NaBiTi2O6 (No. 146) was studied in r²SCAN, where its shear modulus G equals 45.2 GPa and its Young's modulus equals 121 GPa. Within r2SCAN with spin-orbit coupling, SrPbTe2 (No. 166) is found to have a r2SCAN spin splitting at the valence band maximum of 0.000 meV, an α_R (VBM, r2SCAN) of 0.00 eV Å, a CBM spin splitting (r2SCAN) of 0.000 meV, a r²SCAN conduction-band-edge Rashba constant of 0.00 eV Å and a valley splitting energy at the top of the valence band with the r2SCAN meta-GGA of 0.000 meV. Within r²SCAN, YCu2Ge2 (No. 139) is found to have a formation energy of -0.55 eV atom⁻¹. BaHfN2 (No. 129) was studied in HSE06 with spin-orbit coupling, where its difference between the direct and fundamental band gaps (HSE06+SOC) equals 0.00 eV and its decrease in the HSE06 bandgap on including SOC equals 0.07 eV.